Computed values

* Pd3SrP (#12), substitutional Au impurity at the Pd site (Au_Pd) (12-fold site), 1 out of 18: MACE-MPA-0 (machine-learned potential) substitution energy 0.52 eV